Calculated properties

bare monoclinic HfO2(-111), Mg atom (bonded to 3 C, and to 3 O of the surface) of intact adsorbed MgCp2, coverage 0.76 per nm²
functional: HSE06 ΔSCF on r2SCAN+rVV10 geometries
remark: not checked against measurements; partly dissociated, with a bond stretched by over 18%
Mg 2p3/2 BE shift referenced to Mg bonded to 10 C in the free bis(cyclopentadienyl)magnesium molecule: -1.15 eV